Computed values

Calculations on a C atom (in C4F5; bonded to F and 2 C) of reacted hexafluorobutadiene (split into C5H3F5 (with CH3 from the slab, with no bond to the surface) and F (on Si)) on amorphous SiO2 with 4.1 Si-CH3 per nm² (coverage 0.69 per nm²) with r2SCAN ΔSCF on r2SCAN+rVV10 geometries (remark: not checked against measurements; one small patch, and a learned potential made the glass; other products may be lower) yield a core-level C 1s binding-energy shift (relative to C bonded to 2 C and F in gaseous C4F6) of -0.47 eV, an initial-state part of the C 1s shift (relative to C bonded to 2 C and F in gaseous C4F6) of 0.38 eV and a final-state (screening) part of the C 1s shift (relative to C bonded to 2 C and F in gaseous C4F6) of -0.85 eV.